## LuRh3H (space group Pm-3m)
r²SCAN results
E_form: -0.6 eV atom⁻¹

## LuCmO3 (space group Cm)
r²SCAN results
E_form: -3.7 eV atom⁻¹

## ZnMn2Ge (space group P4/mmm)
r²SCAN results
E_form: -0.1 eV atom⁻¹

## Cs2KMoF6 (space group Fm-3m)
r2SCAN+U results
E_form: -3.0 eV atom⁻¹

## Y3TiSb5 (space group P63/mcm)
r2SCAN+rVV10 results
E_form: -1.0 eV atom⁻¹

## UNi2O6 (space group P312)
r²SCAN results
E_form: -2.0 eV atom⁻¹

## K2SnS2 (space group P21/m)
r2SCAN+rVV10 results
E_form: -1.0 eV atom⁻¹

## Cu2GaTe2I (space group I-4m2)
r2SCANh results
E_form: -0.4 eV atom⁻¹